| Crystal | System | Functional | Remark | Result |
|---|---|---|---|---|
| MoO2(NH)* dissociation to MoO2* + NH* on β-Mo2N(001) (Mo/N termination) | - | rev-vdW-DF2 | this method missed its lab check | intrinsic activation energy of the surface step, from the adsorbed reactant 0.95 eV |
| a-In-Ga-O (cation ratio In:Ga = 3:1) | O atom (bonded to 4 In; 3.35 Å from the defect) at an O vacancy (charge +2; the missing O was bonded to 3 In and 1 Ga; nearest metals In at 2.2 Å, Ga at 2.3 Å, In at 2.3 Å, In at 2.8 Å and Ga at 3.1 Å) | HSE06 on r²SCAN geometries | such values missed their lab check; a learned potential made the glass; the sign means little, as η is near 1 | ¹⁷O QCC (C_Q) -1.03 MHz |
| the reaction Rh(cyclo[CCHCHCHCH])(C2H4)2* → Rh(C2H4)2* + cyclo[CCHCHCHCH]* on Rh(211) | - | harmonic transition-state theory on r²SCAN+rVV10//rev-vdW-DF2 | the same calculation in rev-vdW-DF2 missed its lab check on barriers; a pose with a barely broken bond is lower; no saddle, and the path may rise further; the slab's lower magnetic state isn't used | lg(k_rev/s⁻¹) at 300 °C, site-normalised, unit coverages 3.3 |
| bare Pt(111) slab | one impact of a neutral 14.3 eV Xe atom, 45° off normal, 0 K slab, initial line of flight 1.30 and 0.93 Å from two Pt atoms of the top layer, depth z positive into the slab from the outermost host atom | r²SCAN molecular dynamics | one trajectory, not a mean | net potential-energy increase ΔEp after 1.3 fs -0.06 eV; net potential-energy increase ΔEp after 16.5 fs -0.10 eV; net potential-energy increase ΔEp after 30.6 fs -0.13 eV; net potential-energy increase ΔEp after 44.8 fs -0.04 eV; net potential-energy increase ΔEp after 59 fs 0.39 eV; net potential-energy increase ΔEp after 73.6 fs 1.66 eV |
| the aqueous cleavage of the In-P bond of In(OH)2(H2O)-PH2 (a cluster model of InP) by HF2⁻ | 3 further explicit waters, etchant at 1 mol/L, a path on which the metal first binds the new group | r²SCAN-D4/SMD//B3LYP-D4 | this method missed its lab check; the change with temperature is unreliable; the metal has fewer neighbors than in many solids, so may react far more easily than its film; the metal may hold too few waters; ωB97M-V's barriers on metals are below measured ones | log10 k (Eyring, per bond, k in s⁻¹, 80 °C, 1 M etchant) 2.5 |
| MgCl2(10-14) | reaction Mg* + 2 Cl* + 2 pyridine(g) → Mg vacancy + MgCl2(py)2(g) (py = pyridine) at a top Mg atom (originally bonded to 5 Cl), 1.56 nm² cell | HSE06-D3(BJ)//r²SCAN+rVV10 | not checked against measurements | overall reaction energy per removed atom 0.77 eV |
| gas-phase reaction of Rh(CH2CHCH2)(CO) with H2O giving the oxidative-addition product RhH(CH2CHCH2)(OH)(CO) | - | PW6B95-D3(BJ)//ωB97X-D3(BJ) | the same calculation in ωB97M-V missed its lab check on activation energies | ΔH‡ (298 K, singlet path, vs. separated reactants) 54.3 kJ mol⁻¹ |
| unsupported w-AlN(11-20) film (P6_3mc, 10 cation layers) | NH3 coverage of 1 per 27 Å² on each side | one-shot HSE06 on r²SCAN+rVV10 orbitals and geometries | not checked against measurements; sensitive to the arrangement of H | change in ionization potential relative to the bare film (from the bulk VBM, averaged over both surfaces) -0.27 eV |
| adsorbate cyclo[C(CH2CH3)CH2CH2CH2CH] on a NiAl(110) slab with Al and Ni both in the terminating layer | - | rev-vdW-DF2 | - | ΔZPE of adsorption -0.01 eV; Bader net charge Q_ads -0.07 e; adsorption-induced work function shift Δφ for a surface area of 0.94 nm² per adsorbate -0.59 eV; highest harmonic wavenumber of the adsorbate 3083 cm-1 |
| SiO2 in a low-density amorphous state | one He atom, single-cell bottleneck in a ring containing 9 silicon and 9 oxygen atoms, center-to-nearest-atom distance 2.86 Å in the pristine glass, closest approach 2.88 Å between He and O, evaluated at the transition state | r²SCAN+rVV10 | the glass is a bond-switching model | net atomic charge on He (Bader) -0.01 e; largest shift in position of a host atom 0.01 Å; deformation energy of the glass 0.00 eV |
| the gas-phase reaction Hf(CH3O)3Cp + cyclo[OSiH2OSiH2OSiH2] → Hf(OSiH2OSiH2OSiH2OCH3)(CH3O)2Cp | second reactant: a molecular model of a siloxane ring of three Si; surface modeled: silica | ωB97X-D3(BJ) | the new group bends back onto the metal, which a surface may not allow; a species has a lower, rearranged form; the bond is only partly broken in the product | hafnium–oxygen distance across the broken bond in the product 2.41 Å; Mayer bond order between the formerly bonded Hf and O atoms in the product 0.20; newly formed Hf–O bond distance in the product 2.03 Å; Mayer bond order between the newly bonded Hf and O atoms in the product 0.69; newly formed Si–O bond distance in the product 1.68 Å; Mayer bond order between the newly bonded Si and O atoms in the product 0.95 |
| zero-bias MIM junction of FE Hf0.5Zr0.5O2(001) (Pca2_1) with Ir(111) on both sides | 8 cation layers thick, ordered alloy, fcc Ir strained to match the film, abrupt interfaces, single domain, polarization relative to cubic fluorite | PBEsol with a finer k-mesh on r²SCAN+rVV10 geometries | the same calculation in HSE06 missed its lab check; the electrode is strained by up to 6.7% | electron Schottky barrier height with polarization pointing away from the interface 2.50 eV; Φn (P pointing toward the interface) 2.60 eV; Schottky barrier for holes ΦBp (P away from the contact) 1.57 eV; depth of the valence-band maximum below the electrode Fermi level (P toward the interface) 1.47 eV |
| wurtzite GaN with Zn on 8.33% of the cation sites and Sn on 8.33% of the cation sites | stress-free, one quasi-random Ga40Zn4Sn4N48 cell, single domain | r²SCAN+rVV10 | - | clamped-ion contribution to the piezoelectric constant e33 -0.83 C m⁻²; e33 − e33^(0), with e33^(0) the clamped-ion term 1.75 C m⁻²; C33 at fixed internal atomic coordinates 441 GPa |
| amorphous In-Ga-Zn oxide (In:Ga:Zn = 1:3:2) | Ga atom (bonded to 5 O at 1.89 to 2.03 Å), defect-free, quenched sample 5 | DFT (r2SCAN) | such values missed their lab check; a learned potential made the glass | ⁷¹Ga quadrupole coupling C_Q (eQV_zz/h) 19.6 MHz; quadrupolar asymmetry parameter ηQ 0.33 |
| gas-phase EI fragmentation HfCl3(NH2) + e⁻ → [HfCl2(NH2)]⁺ + Cl + 2e⁻ | - | B2GP-PLYP-D3(BJ)//ωB97X-D3(BJ) | not checked against measurements | thermochemical threshold Eth(0 K) 12.38 eV |
| amorphous Si36O75H6 cell representing SiO2 with one OH per six silicon atoms | one Xe atom, most stable site in a single supercell, center 3.49 Å from the nearest unperturbed host atom, shortest guest–host distance d(Xe–O) = 3.56 Å, static | r²SCAN+rVV10 | the glass is a bond-switching model | net atomic charge on Xe (Bader) 0.03 e; largest shift in position of a host atom 0.07 Å; deformation energy of the glass 0.00 eV |
| gas-phase dissociation RhCp(N2)⁺ → RhCp⁺ + N2 | - | ωB97M-V//ωB97X-D3(BJ) | not checked against measurements | ΔE_diss(0 K) 0.79 eV |
| wz-AlN:Zn,Zr with 16.7% Zn and 16.7% Zr as percentages of all cation sites | (0001) epitaxial film, -1% biaxial strain, alloy modeled by one Al32Zn8Zr8N48 SQS | DFT (PBEsol) | not checked against measurements | static dielectric constant in the c-plane, strain-clamped 10.61; static dielectric constant along c at fixed strain 14.37 |
| 5-layer stack of BN in Ab Bc Cb Bc Ca stacking | registry given bottom first, anions in caps | rev-vdW-DF2 with spin-orbit coupling | not checked against measurements | atom-averaged electrostatic potential of layer 2 minus that of layer 1 (counting from the bottom) 161.0 mV; atom-averaged electrostatic potential of layer 3 minus that of layer 2 (counting from the bottom) 5.9 mV; atom-averaged electrostatic potential of layer 4 minus that of layer 3 (counting from the bottom) 0.8 mV; atom-averaged electrostatic potential of layer 5 minus that of layer 4 (counting from the bottom) 104.8 mV |
| amorphous In-Ga-Zn oxide (In:Ga:Zn = 1:1:4) | O atom (bonded to 4 Zn; 3.47 Å from the defect) at an O vacancy (charge 0; the missing O was bonded to 4 Zn; nearest metals Zn at 1.5 Å, Zn at 1.8 Å, Zn at 1.9 Å, Zn at 3.2 Å and Zn at 3.3 Å) | DFT (r2SCAN) | such values missed their lab check; a learned potential made the glass; the sign means little, as η is near 1 | ¹⁷O QCC (C_Q) 1.33 MHz; quadrupolar asymmetry parameter ηQ 0.90 |
| gas-phase reaction of RhCl(CO)2 with SiH2Cl2 giving the oxidative-addition product RhH(SiHCl2)Cl(CO)2 | - | collision-limit rate theory on r²SCAN-D4//ωB97X-D3(BJ) | the same calculation in ωB97M-V missed its lab check on rates; no saddle was found, and the real rate may be far lower; may be far slower at low pressure | log10 of an upper limit on the rate constant (cm³ molecule⁻¹ s⁻¹) at 100 °C in the high-pressure limit -9.6; log10 of an upper limit on the rate constant (cm³ molecule⁻¹ s⁻¹) at 200 °C in the high-pressure limit -9.5; log10 of an upper limit on the rate constant (cm³ molecule⁻¹ s⁻¹) at 300 °C in the high-pressure limit -9.5; log10 of an upper limit on the rate constant (cm³ molecule⁻¹ s⁻¹) at 400 °C in the high-pressure limit -9.5 |
| bare Si(100), with buckled dimers (p(2×2)) | O atom (in C5O5W; bonded to C; O-C 1.15 Å; one of 3 alike) of reacted W(CO)6 (split into C5O5W (on Si) and CO (on Si)), coverage 0.85 per nm² | r²SCAN+rVV10 | other products may be lower | height above the topmost non-hydrogen atom of the adsorbate-free surface 1.8 Å |
| bare molybdenum(110) | reaction SiMe3(NMe2) → SiC4H12N* + CH3* (SiMe3(NMe2) = (dimethylamino)trimethylsilane), A = 1.12 nm², P = 10 Pa | transition-state theory on optB88-vdW//r²SCAN+rVV10 | r2SCAN+rVV10 missed its lab check on sticking probabilities; the product can fall back, so it assumes a further step that takes 1 s; with estimated vibrations | log10 of the net rate per site in s⁻¹ at 150 °C, ignoring competing reactions 3.1; log10 of the net rate per site in s⁻¹ at 250 °C, ignoring competing reactions 1.8; log10 of the net rate per site in s⁻¹ at 350 °C, ignoring competing reactions -0.5; log10 of the net rate per site in s⁻¹ at 450 °C, ignoring competing reactions -2.6 |
| two-atom system of uncharged Li and Ne in free space | lowest state found, head-on (180° c.m. scattering), c.m. energies | scalar-relativistic LDA | not checked against measurements | minimum approach distance at an energy of 1000 eV 0.1729 Å; minimum approach distance at an energy of 3000 eV 0.0871 Å |
| B-O5Ta2 | Rh substituting for Ta, dopant-favourable growth limit, (Δμ_Rh, Δμ_Ta) = (-0.72, -8.07) eV with respect to the elements | r²SCAN with HSE06 band edges | not checked against measurements | formation energy (charge -3, Fermi level at VBM) 10.48 eV; formation energy with the Fermi level at midgap 1.42 eV |
| hydroxylated α-Al2O3 (0001) facet with bridge-bonded OH at a surface concentration of 15.3/nm² | Al atom (in C2H6AlO3; bonded to 2 C and O, and to 2 O of the surface) of the adsorbed product of the step O-AlMe2* + O3 → O-AlMe(CH2-OOOH)* (earlier: AlMe3 monomer binds at O-H and loses Me as CH4), θ = 0.73 nm⁻² | HSE06 ΔSCF on r²SCAN+rVV10 geometries | not checked against measurements; the product may have lower forms | Al 2p3/2 XPS binding energy relative to that of Al with 3 C neighbours in trimethylaluminium vapour -2.08 eV |
| the reaction Co(acac)3* → Co(CH3C(O)CHC(CH2)O)(acac)2* + H* on Al/Co-terminated CoAl(110) | acac: acetylacetonate | optB88-vdW//rev-vdW-DF2 | this method puts whole depositions too far uphill; close to its periodic image, so may depend on the cell's size | ΔEr (each adsorbed species calculated separately) -1.11 eV |
| amorphous phase of In-Ga-Zn-O with 3:1:1 cation stoichiometry | In atom (neighbours O at 2.13, 2.14, 2.18, 2.22 and 2.29 Å; H at 1.91 Å; nearest metal Zn at 3.09 Å; 1.91 Å from the defect) at an O vacancy holding one H (charge +1; as H on metal; the missing O was bonded to 3 In; nearest metals In at 2.0 Å, In at 2.1 Å, In at 2.2 Å, In at 3.2 Å and Ga at 3.6 Å) | HSE06 ΔSCF on r²SCAN geometries | not checked against measurements; a learned potential made the glass; without the cell's charged background, about 0.2 eV higher per unit of positive charge | ΔEB(In 3d) with respect to the pristine-film In average 0.06 eV |
| an isolated pair of neutral B and Na atoms | lowest electronic state found, relative to the separate atoms | scalar-relativistic Hartree-Fock | not checked against measurements | interatomic potential at 1.2 Å 9.678 eV; interatomic potential at 1.3 Å 7.228 eV; interatomic potential at 1.4 Å 5.339 eV; interatomic potential at 1.5 Å 3.867 eV; interatomic potential at 1.6 Å 2.733 eV; interatomic potential at 1.8 Å 1.258 eV |
| hydroxylated monoclinic HfO2 (-111) facet with 2.3 terminal OH and 2.3 μ-OH groups per nm² | Cl atom (in Cl5Si2; bonded to Si; Cl-Si 2.17 Å) of reacted Si2Cl6 (split into Cl5Si2 (on Hf and O) and Cl (on Hf)), θ = 0.76 nm⁻² | r²SCAN on r²SCAN+rVV10 geometries | other products may be lower | initial-state Bader charge of Cl (no core hole) -0.74 e; Cl Bader charge (core-hole state, incl. hole charge) 0.01 e; ΔN_Bader of the adsorbate (core-hole state minus ground state, overestimates charge transfer) 0.18 |
| MgCu2-type Al2Ca | (111) surface orientation, [10-1] transport direction, no grain boundaries, purely diffuse surface scattering | r²SCAN + a Boltzmann size-effect model | not checked against measurements; its bulk resistivity comes from a calculation that missed its lab check | electrical resistivity at T = 295 K for a square cross-section interconnect line with 5 nm width 25.6 μΩ-cm; electrical resistivity at T = 295 K for a square cross-section interconnect line with 10 nm width 18.4 μΩ-cm; electrical resistivity at T = 295 K for a square cross-section interconnect line with 20 nm width 14.3 μΩ-cm |
| gas-phase reaction SbH2(OMe) → SbH2 + OMe | - | ωB97M(2)//PBE0-D3(BJ) | not checked against measurements | DH_298 (bond dissociation enthalpy) 273.6 kJ mol⁻¹ |